Calculated properties

Crystal & System & Functional & Remark & Ta 4f7/2 core-level shift with respect to the substrate line [eV] \\
\hline
clean c-TaN(100) with a distorted structure & surface Ta atom (bonded to 5 N, and to C of the adsorbate; 0.6 Å below the adsorbate-free surface's top heavy atom; one of 2 alike) beside intact adsorbed CoCp2, surface coverage 0.65 nm⁻² & PBEsol ΔSCF on r2SCAN+rVV10 geometries & its lab check passed, but had no case like this; the thin slab distorts; the surface is metastable, as it has a lower form; partly dissociated, with a bond stretched by over 18%; the slab is probably too thin, so it may be 0.4 eV off & -0.26 \\